Formula  Case  Theory  Remark  Result
a free-standing (010) film of 6 cation layers cut from antipolar orthorhombic (Pbca) HfO2  indexed on a 10.0 × 5.2 × 5.0 Å cell, at +3% biaxial strain, bare  r²SCAN+rVV10  not checked against measurements; the k-mesh can miss a band edge  electron affinity (from the bulk band edge, mean of both faces) 3.80 eV
isolated slab of 6 cation layers cleaved from bulk brookite TiO$_2$ parallel to (100)  NH$_3$ adsorbed on both surfaces at 1 per 28 Å² each, indexed to lattice parameters 9.2, 5.4 and 5.1 Å  r²SCAN+rVV10  not checked against measurements; sensitive to the arrangement of H; the k-mesh can miss a band edge  electron affinity (from the bulk band edge, mean of both faces) 3.41 eV
a free-standing (010) film of 6 cation layers cut from non-polar orthorhombic (Pbcn) Hf0.5Zr0.5O2  indexed on a 4.9 × 5.7 × 5.2 Å cell, Hf and Zr in alternate planes, with 1 H2O taken up on each face per 26 Å² cell  r²SCAN+rVV10  not checked against measurements; it may have no barrier to the lower form; sensitive to the arrangement of H; only metastable; the k-mesh can miss a band edge  electron affinity (from the bulk band edge, face with the higher vacuum level) 2.67 eV; electron affinity (from the bulk band edge, face with the lower vacuum level) 2.28 eV
a free-standing (11-20) film of 10 cation layers cut from wurtzite (P63mc) AlN  bare  one-shot HSE06 on r²SCAN+rVV10 orbitals and geometries  not checked against measurements; the k-mesh can miss a band edge  electron affinity (from the bulk band edge, mean of both faces) 1.19 eV
substrate-free ZrO$_2$ film 3 cation layers thick, cut parallel to the (111) plane of the monoclinic P21/c crystal  4 × (O → 2 F) per face per cell, cell area 49 Å²  r²SCAN+rVV10  not checked against measurements; the k-mesh can miss a band edge  electron affinity (from the bulk band edge, mean of both faces) 5.45 eV
isolated ZnO(10$\bar{1}$0) slab of 6 cation planes built from the P6_3mc wurtzite phase  uncapped, biaxial strain: +2%  one-shot HSE06 on r²SCAN+rVV10 orbitals and geometries  not checked against measurements; the k-mesh can miss a band edge  electron affinity (from the bulk band edge, mean of both faces) 4.72 eV
a free-standing (100) film of 6 cation layers cut from cubic (fluorite, Fm-3m) CeO2  with 2 H2O taken up on each face per 29 Å² cell  one-shot HSE06 on r²SCAN+rVV10 orbitals and geometries  not checked against measurements; sensitive to the arrangement of H; one-shot gaps come out too wide in this compound; the k-mesh can miss a band edge  electron affinity (mean of both faces) 2.36 eV; calculated band gap (counting any surface states) 4.53 eV